Calculated properties

[PET-OMat-S (machine-learned potential)] InGaAlAs3 (Pm, No. 6), 1 + 1 superlattice: Voigt–Reuss–Hill shear modulus = 32.58 GPa, Hill Young's modulus EH = 82.08 GPa
[PET-OMAD-S (machine-learned potential)] ZrMoGe2Si2 (Amm2, No. 38): Voigt–Reuss–Hill shear modulus = 87.25 GPa, Hill Young's modulus EH = 218.4 GPa, highest Γ-point phonon frequency of the simulation cell = 309.9 cm^-1, Poisson's ratio (Voigt–Reuss–Hill average) = 0.252, polycrystalline longitudinal sound velocity = 6.139 km s⁻¹, transverse acoustic velocity vT in polycrystalline form = 3.536 km s⁻¹
[PET-OMat-S (machine-learned potential)] LaAg2 (P6/mmm): Voigt–Reuss–Hill shear modulus = 13.76 GPa, Hill Young's modulus EH = 37.80 GPa, elastic constant C11 = 91.86 GPa, elastic constant C12 = 62.25 GPa, elastic constant C13 = 43.17 GPa, elastic constant C33 = 41.56 GPa
[GGA-PBE] cubic ScN: Voigt–Reuss–Hill shear modulus = 155.6 GPa, Hill Young's modulus EH = 370.3 GPa, elastic constant C11 = 385.6 GPa, elastic constant C12 = 105.6 GPa, elastic constant C44 = 167.0 GPa, Poisson's ratio (Voigt–Reuss–Hill average) = 0.190
[SevenNet-0 (machine-learned potential)] Li4TeSeO6 (P1), 1 + 1 superlattice: Voigt–Reuss–Hill shear modulus = 20.39 GPa, Hill Young's modulus EH = 52.11 GPa, highest Γ-point phonon frequency of the simulation cell = 716.8 cm^-1, Poisson's ratio (Voigt–Reuss–Hill average) = 0.278, polycrystalline longitudinal sound velocity = 4.312 km s⁻¹, transverse acoustic velocity vT in polycrystalline form = 2.391 km s⁻¹
[PET-OMat-S (machine-learned potential)] MnPtTe2 (Pmma, No. 51): Voigt–Reuss–Hill shear modulus = 19.02 GPa, Hill Young's modulus EH = 52.32 GPa
[PET-OMat-S (machine-learned potential)] Fe2Sb2PS (Pm, No. 6): Voigt–Reuss–Hill shear modulus = 73.66 GPa, Hill Young's modulus EH = 180.1 GPa, highest Γ-point phonon frequency of the simulation cell = 371.0 cm^-1
[PET-OMAD-S (machine-learned potential)] IrPd (P4/mmm, No. 123), 1 + 1 superlattice: Voigt–Reuss–Hill shear modulus = 126.8 GPa, Hill Young's modulus EH = 330.0 GPa, Poisson's ratio (Voigt–Reuss–Hill average) = 0.301, polycrystalline longitudinal sound velocity = 5.050 km s⁻¹, transverse acoustic velocity vT in polycrystalline form = 2.695 km s⁻¹, elastic Debye temperature θD = 370.1 K
[MACE-MPA-0 (machine-learned potential)] Al2NP (R3m, No. 160): Voigt–Reuss–Hill shear modulus = 53.11 GPa, Hill Young's modulus EH = 137.8 GPa, elastic constant C11 = 174.6 GPa, elastic constant C12 = 76.63 GPa, elastic constant C13 = 67.12 GPa, elastic constant C33 = 262.1 GPa
[PET-OMat-S (machine-learned potential)] Fe2MnCoB4 (Pm, No. 6), 1 + 1 superlattice: Voigt–Reuss–Hill shear modulus = 146.6 GPa, Hill Young's modulus EH = 367.9 GPa, highest Γ-point phonon frequency of the simulation cell = 747.5 cm^-1, Poisson's ratio (Voigt–Reuss–Hill average) = 0.255, polycrystalline longitudinal sound velocity = 8.001 km s⁻¹, transverse acoustic velocity vT in polycrystalline form = 4.588 km s⁻¹
[PET-OMAD-S (machine-learned potential)] Mg3Sb2P4 (P-43m): Voigt–Reuss–Hill shear modulus = 7.34 GPa, Hill Young's modulus EH = 21.06 GPa, elastic constant C11 = 71.51 GPa, elastic constant C12 = 44.40 GPa, elastic constant C44 = 4.74 GPa, Poisson's ratio (Voigt–Reuss–Hill average) = 0.434
[MACE-MPA-0 (machine-learned potential)] GdScO3 (P-3m1, No. 164), 2 + 2 superlattice: Voigt–Reuss–Hill shear modulus = 31.75 GPa, Hill Young's modulus EH = 88.95 GPa, elastic constant C11 = 237.7 GPa, elastic constant C12 = 149.0 GPa, elastic constant C13 = 111.3 GPa, elastic constant C33 = 167.6 GPa
[PET-MAD-S 1.6+D3(BJ) (machine-learned potential)] Ti2PdPtGeSi (Pmm2), 1 + 1 superlattice: Voigt–Reuss–Hill shear modulus = 64.08 GPa, Hill Young's modulus EH = 169.0 GPa, highest Γ-point phonon frequency of the simulation cell = 334.4 cm^-1, Poisson's ratio (Voigt–Reuss–Hill average) = 0.319, polycrystalline longitudinal sound velocity = 5.414 km s⁻¹, transverse acoustic velocity vT in polycrystalline form = 2.793 km s⁻¹
[PET-OMAD-S (machine-learned potential)] Zr2TaNbN4 (Cm, No. 8), 1 + 1 superlattice: Voigt–Reuss–Hill shear modulus = 149.4 GPa, Hill Young's modulus EH = 377.4 GPa, highest Γ-point phonon frequency of the simulation cell = 653.4 cm^-1, Poisson's ratio (Voigt–Reuss–Hill average) = 0.264, polycrystalline longitudinal sound velocity = 6.945 km s⁻¹, transverse acoustic velocity vT in polycrystalline form = 3.936 km s⁻¹
[EAM (force field)] TaAlAg2 (Pccm), 2 + 2 superlattice (remark: doubtful: it relaxed to a cell whose proportions differ from the given one's by over 8%): Voigt–Reuss–Hill shear modulus = 21.95 GPa, Hill Young's modulus EH = 61.26 GPa, Poisson's ratio (Voigt–Reuss–Hill average) = 0.396, polycrystalline longitudinal sound velocity = 3.633 km s⁻¹, transverse acoustic velocity vT in polycrystalline form = 1.510 km s⁻¹, elastic Debye temperature θD = 193.1 K
[EAM (force field)] Mo2Co3Pt3 (P-4m2): Voigt–Reuss–Hill shear modulus = 54.50 GPa, Hill Young's modulus EH = 150.4 GPa, elastic constant C11 = 244.5 GPa, elastic constant C12 = 195.6 GPa, elastic constant C13 = 194.5 GPa, elastic constant C33 = 226.5 GPa
[PBE+D3(BJ)] 1T-HfS2: Voigt–Reuss–Hill shear modulus = 29.14 GPa, Hill Young's modulus EH = 70.67 GPa, elastic constant C11 = 146.2 GPa, elastic constant C12 = 27.22 GPa, elastic constant C13 = 9.08 GPa, elastic constant C33 = 46.22 GPa
[PET-OMat-S (machine-learned potential)] GeSnSSe (P4/mmm, No. 123): Voigt–Reuss–Hill shear modulus = 28.82 GPa, Hill Young's modulus EH = 74.30 GPa, elastic constant C11 = 91.49 GPa, elastic constant C12 = 61.99 GPa, elastic constant C13 = 18.39 GPa, elastic constant C33 = 147.8 GPa
[PET-OMat-S (machine-learned potential)] HfZnCd (Pma2), 2 + 2 superlattice: Voigt–Reuss–Hill shear modulus = 47.99 GPa, Hill Young's modulus EH = 124.0 GPa
[MACE-MPA-0 (machine-learned potential)] PdRuNi2Ge2Si2 (Pm, No. 6), 1 + 1 superlattice: Voigt–Reuss–Hill shear modulus = 66.38 GPa, Hill Young's modulus EH = 173.6 GPa, highest Γ-point phonon frequency of the simulation cell = 365.6 cm^-1
[MACE-MPA-0 (machine-learned potential)] WMoP2SbAs (Cm, No. 8), 1 + 1 superlattice: Voigt–Reuss–Hill shear modulus = 71.63 GPa, Hill Young's modulus EH = 184.4 GPa, highest Γ-point phonon frequency of the simulation cell = 325.3 cm^-1, Poisson's ratio (Voigt–Reuss–Hill average) = 0.287, polycrystalline longitudinal sound velocity = 5.241 km s⁻¹, transverse acoustic velocity vT in polycrystalline form = 2.863 km s⁻¹
[EAM (force field)] Co2Pt2CuNi (Pmm2, No. 25), 1 + 1 superlattice: Voigt–Reuss–Hill shear modulus = 54.32 GPa, Hill Young's modulus EH = 149.2 GPa
[SevenNet-0 (machine-learned potential)] HfSnCO (R3m): Voigt–Reuss–Hill shear modulus = 26.33 GPa, Hill Young's modulus EH = 69.52 GPa, elastic constant C11 = 178.0 GPa, elastic constant C12 = 85.61 GPa, elastic constant C13 = 10.44 GPa, elastic constant C33 = 84.42 GPa
[EAM (force field)] ZrTiTa2W2 (Pmma), 1 + 1 superlattice: Voigt–Reuss–Hill shear modulus = 77.20 GPa, Hill Young's modulus EH = 203.3 GPa
[PET-OMAD-S (machine-learned potential)] Li2Cu2TiS4 (Cm, No. 8), 2 + 2 superlattice: Voigt–Reuss–Hill shear modulus = 22.37 GPa, Hill Young's modulus EH = 58.36 GPa, Poisson's ratio (Voigt–Reuss–Hill average) = 0.305, polycrystalline longitudinal sound velocity = 4.936 km s⁻¹, transverse acoustic velocity vT in polycrystalline form = 2.616 km s⁻¹, elastic Debye temperature θD = 332.8 K
[SevenNet-l3i5 (machine-learned potential)] Mg2PI (R3m, No. 160): Voigt–Reuss–Hill shear modulus = 11.60 GPa, Hill Young's modulus EH = 30.22 GPa, elastic constant C11 = 59.66 GPa, elastic constant C12 = 28.74 GPa, elastic constant C13 = 9.26 GPa, elastic constant C33 = 33.55 GPa
[SevenNet-0 (machine-learned potential)] HgZnSTe (P3m1): Voigt–Reuss–Hill shear modulus = 13.00 GPa, Hill Young's modulus EH = 35.49 GPa, elastic constant C11 = 61.71 GPa, elastic constant C12 = 37.06 GPa, elastic constant C13 = 31.57 GPa, elastic constant C33 = 70.37 GPa
[SevenNet-l3i5 (machine-learned potential)] Sc2TaNbRu4 (P4/mmm, No. 123), 1 + 1 superlattice: Voigt–Reuss–Hill shear modulus = 51.37 GPa, Hill Young's modulus EH = 141.8 GPa, Poisson's ratio (Voigt–Reuss–Hill average) = 0.380, polycrystalline longitudinal sound velocity = 5.187 km s⁻¹, transverse acoustic velocity vT in polycrystalline form = 2.285 km s⁻¹, elastic Debye temperature θD = 303.5 K
[RPBE] B2 KCl (Pm-3m): Voigt–Reuss–Hill shear modulus = 5.08 GPa, Hill Young's modulus EH = 13.66 GPa, elastic constant C11 = 41.83 GPa, elastic constant C12 = 1.03 GPa, elastic constant C44 = 0.90 GPa, Poisson's ratio (Voigt–Reuss–Hill average) = 0.344; vs lab value: KCl (Fm-3m): shear modulus = 10 GPa, Young's modulus = 24 GPa (298 K, forged single crystal); KCl (rocksalt, Fm-3m): Poisson's ratio = 0.29
[PET-OMat-S (machine-learned potential)] CaLaPbSn5 (Pmmm, No. 47), 2 + 2 superlattice: Voigt–Reuss–Hill shear modulus = 18.43 GPa, Hill Young's modulus EH = 48.82 GPa, Poisson's ratio (Voigt–Reuss–Hill average) = 0.325, polycrystalline longitudinal sound velocity = 3.133 km s⁻¹, transverse acoustic velocity vT in polycrystalline form = 1.596 km s⁻¹, elastic Debye temperature θD = 175.1 K
[SevenNet-0 (machine-learned potential)] ordered AlAs0.5P0.5 (P3m1, No. 156), 3 + 3 superlattice: Voigt–Reuss–Hill shear modulus = 35.42 GPa, Hill Young's modulus EH = 92.39 GPa, Poisson's ratio (Voigt–Reuss–Hill average) = 0.304, Vickers hardness (empirical model) = 5.349 GPa, polycrystalline longitudinal sound velocity = 6.475 km s⁻¹, transverse acoustic velocity vT in polycrystalline form = 3.435 km s⁻¹
[PET-OMAD-S (machine-learned potential)] CaZrIr4 (F-43m, No. 216), 1 + 1 superlattice: Voigt–Reuss–Hill shear modulus = 88.35 GPa, Hill Young's modulus EH = 234.4 GPa, highest Γ-point phonon frequency of the simulation cell = 247.6 cm^-1, Poisson's ratio (Voigt–Reuss–Hill average) = 0.326, polycrystalline longitudinal sound velocity = 4.816 km s⁻¹, transverse acoustic velocity vT in polycrystalline form = 2.445 km s⁻¹